compound & case & method & remark & C_Q (e²qQ/h) of ¹⁷O [MHz] \\
\hline
am-InGaZnO4 & O atom (bonded to 2 In and 1 Zn at 1.85 to 2.08 Å), quenched, defect-free, sample ID 4 & LAK on r2SCAN geometries & such values missed their lab check; a learned potential made the glass & 4.02 \\